Simulation summary

orthorhombic ZnIrCa<sub>6</sub> in Amm2, orthorhombic by DFT-r2SCAN -> field gradient Vzz (Ir) 4.39 ×10²¹ V/m², field gradient's asymmetry (Ir) 0.41, quadrupole coupling size (Ir) 86.5 MHz, highest NQR line (Ir) 44.5 MHz
monoclinic BiO<sub>2</sub> in C2/c, monoclinic, Cl at the O position (ClO), site 8f at 0.18 0.44 0.66 by r2SCAN with HSE06 band edges (remark: further charges may be stable) -> transition level below conduction band (+1/-1) 0.14 eV
hexagonal AuBaO<sub>2</sub> in P6<sub>3</sub>/mmc, hexagonal by DFT-r2SCAN -> quadrupole coupling size (Au) 728 MHz, highest NQR line (Au) 364 MHz
cubic NbAlBa<sub>2</sub>O<sub>6</sub> in Fm-3m, cubic, Nb-on-Al antisite defect (NbAl) by r2SCAN with HSE06 band edges (remark: further charges may be stable) -> zero phonon line (hole capture at charge +1) 3.72 eV, relaxation energy (hole capture at charge +1) 0.73 eV, mean phonon energy (hole capture at charge +1) 91 meV, emission peak if radiative (hole capture at charge +1) 2.99 eV, emission width at 300 K (hole capture at charge +1) 0.63 eV
tetragonal Zn<sub>7</sub>AuSr<sub>2</sub> in P-4m2, tetragonal, 197Au Mössbauer spectrum by DFT-r2SCAN -> quadrupole splitting (Au) 1.14 mm/s, field gradient Vzz (Au) 10.8 ×10²¹ V/m², field gradient's asymmetry (Au) 0.00
Ag5HgCl12 in P-1 by r2SCAN+rVV10 -> field gradient Vzz (Hg) 29.9 ×10²¹ V/m², field gradient's asymmetry (Hg) 0.19, quadrupole coupling size (Hg) 279 MHz, highest NQR line (Hg) 141 MHz
tetragonal Ga<sub>2</sub>Ir<sub>3</sub>V in P4/mmm, tetragonal by r2SCAN + spin-orbit coupling -> orbital moments (spins along [110], V) 0.023 μB
monoclinic ZnAu<sub>6</sub>Sr<sub>2</sub>Ge in C2/m, monoclinic by DFT-r2SCAN -> field gradient's asymmetry (Ge) 0.16
alpha-quartz SiO<sub>2</sub>, C-Al pair (CO–AlSi) by DFT-r2SCAN (remark: Al_Si–C_O(+3) may not be converged) -> metastable transition level above valence band (+3/+2) 1.24 eV
rhombohedral Al<sub>6</sub>C<sub>3</sub>N<sub>2</sub> in R-3m, rhombohedral, N-on-C antisite defect (NC), site 6c at 0 0 0.13, in the growth that favours it most by r2SCAN with HSE06 band edges (remark: further charges may be stable; Its formation energy is below zero at every Fermi level, so either the crystal takes up this defect in bulk, or a competing phase that would limit it isn't listed) -> formation energy with Fermi level in mid gap -0.88 eV
triclinic MoV<sub>2</sub>SiO<sub>6</sub> in P1, triclinic by r2SCAN+U -> rms displacement at 298 K (Si, a) 0.055 Å, rms displacement at 298 K (Si, b) 0.055 Å, rms displacement at 298 K (Si, c) 0.055 Å, rms displacement at 298 K (O, a) 0.065 Å, rms displacement at 298 K (O, b) 0.064 Å, rms displacement at 298 K (O, c) 0.066 Å
orthorhombic ZnCuPt in Imm2, orthorhombic by DFT-r2SCAN -> field gradient Vzz (Pt) -18.6 ×10²¹ V/m², field gradient's asymmetry (Pt) 0.39
tetragonal Ga<sub>2</sub>ZnIrSr in P4/mmm, tetragonal by DFT-r2SCAN -> quadrupole coupling size (Ir) 16.3 MHz, highest NQR line (Ir) 8.17 MHz
triclinic W<sub>3</sub>Bi<sub>17</sub>O<sub>33</sub> in P1, triclinic by r2SCAN+U shifted to the HSE06 gap -> onset of direct absorption at 10 per μm 2.02 eV
monoclinic GeIrS<sub>4</sub> in C2/m, monoclinic by r2SCAN+rVV10 -> quadrupole coupling size (Ir) 219 MHz, highest NQR line (Ir) 117 MHz
single-layer WSe<sub>2</sub> channel with an a-Ti<sub>0.8</sub>Hf<sub>0.2</sub>O<sub>2</sub> dielectric by r2SCAN with hybrid band edges (remark: a learned potential made the glass; this method failed its lab check) -> electron barrier -0.183 eV
A-site-ordered perovskite Fe<sub>4</sub>Cu<sub>3</sub>LaO<sub>12</sub>, at 600 K by r2SCAN+U -> four phonon percent of heat carrying phonons scattering 6, tunnelling percent of conductivity 10
orthorhombic InPt<sub>7</sub>B<sub>2</sub> in C222, orthorhombic by DFT-r2SCAN -> universal anisotropy index 1.6
Sr3(BO3)As in P63/mmc, electrons by r2SCAN + spin-orbit coupling -> highest power factor over relaxation time (300 K) 11 ×10¹⁰ W/(m K² s)
orthorhombic TaZn<sub>2</sub>N<sub>3</sub> in Cmc2<sub>1</sub>, orthorhombic, interstitial N (N<sub>i</sub>), in equilibrium with the phases into which the crystal would decompose by r2SCAN with HSE06 band edges -> formation energy with Fermi level at valence band top (charge +3) 1.23 eV
orthorhombic RuNi in Pmmn, orthorhombic by r2SCAN + spin-orbit coupling -> orbital moments (spins along c, Ni) 0.028 μB, orbital moments (spins along c, Ru) 0.008 μB, orbital moments (spins along a, Ni) 0.022 μB, orbital moments (spins along a, Ru) 0.004 μB
trigonal Ge<sub>2</sub>As<sub>2</sub>Te<sub>5</sub> in P-3m1, trigonal by r2SCAN + spin-orbit coupling (remark: The undoped crystal's own electrons and holes change the coefficient by 10 μV/K or more up to 10¹⁸ per cm³ at 300 K, up to 10¹⁹ at 600 K and up to 10²⁰ at 900 K, and the second set's often at heavier doping and lower temperature too. Those values, of which some even have their sign reversed, hang on the gap, and on giving electrons and holes the same relaxation time. r2SCAN usually makes a gap too narrow. HSE06 gives these bands a gap of 0.37 eV) -> undoped Seebeck coefficient (600 K) 25 μV/K, undoped Seebeck coefficient (900 K) -14 μV/K
IrGa–InGaAs<sub>2</sub> (110) interface by DFT-r2SCAN -> interface energy 0.82 J/m²
orthorhombic Cd<sub>3</sub>MgO<sub>4</sub> in Pmmm, orthorhombic, interstitial Mg (Mg<sub>i</sub>), in the growth that favours it most by r2SCAN with HSE06 band edges (remark: further charges may be stable) -> formation energy with Fermi level at valence band top (charge +2) 0.80 eV, formation energy with Fermi level at valence band top (charge +1) 2.07 eV